We ran HSE06 on NbAu3 (P4/mmm) and found that its θD^el is 217.4 K.
When Cd4MgSe5 (I-4m2) is calculated with PBEsol, the θD^el is 190.0 K.
We ran PBEsol on InGaAlAs3 (P3m1) and found that its θD^el is 304.3 K.
When RbLiBr2 (Immm) is calculated with PBEsol, the θD^el is 135.8 K.
When ZrTi5Ga2N2 (Amm2) is calculated with PBEsol, the θD^el is 586.9 K.
When CdGeIn4O8 (R3m) is calculated with r2SCAN, the θD^el is 269.4 K.
When CsInI2 (R-3m) is calculated with LDA, the θD^el is 110.3 K.
When Mg3Cd2ZnSe6 (P3m1) is calculated with PBEsol, the θD^el is 213.7 K.